Calculated properties

Within HSE06 + SOC, hole carriers in Ca2Ge (Pnma) is found to have a maximum PF/τ at room temperature of 5.2 ×10¹⁰ W/(m K² s), a maximum PF/τ at 600 K of 12 ×10¹⁰ W/(m K² s) and a maximum PF/τ at 900 K of 17 ×10¹⁰ W/(m K² s).